DFT results

formula, symmetry, theory, result
Hf2MoO6, "C2/m, #12", GGA-PBEsol, Voigt–Reuss–Hill shear modulus 106.4 GPa; VRH-averaged elastic modulus E 278.1 GPa; Poisson's ratio νH in the Hill approximation 0.306
Cu3AgGa4O8, "R-3m, #166", MACE-MPA-0 (machine-learned potential), Voigt–Reuss–Hill shear modulus 49.24 GPa; VRH-averaged elastic modulus E 131.2 GPa; elastic stiffness constant C11 190.8 GPa; elastic stiffness constant C12 71.52 GPa; elastic stiffness constant C13 80.64 GPa; elastic stiffness constant C33 386.2 GPa